{"compound": "low-density a-InGaZnO4 (ρ = 5.53 g/cm³)", "system": "O atom (bonded to 1 In, 1 Ga and 1 Zn; 3.18 Å from the defect) at an O vacancy holding two H (charge 0; as two H on metals; the missing O was bonded to 3 In and 1 Ga; nearest metals Ga at 1.9 Å, In at 2.3 Å, In at 2.4 Å, In at 2.8 Å and In at 3.6 Å)", "method": "LAK on r2SCAN geometries", "remark": "such values missed their lab check; a learned potential made the glass; includes a lasting rearrangement of the glass", "¹⁷O quadrupole coupling constant (C_Q) [MHz]": 3.74}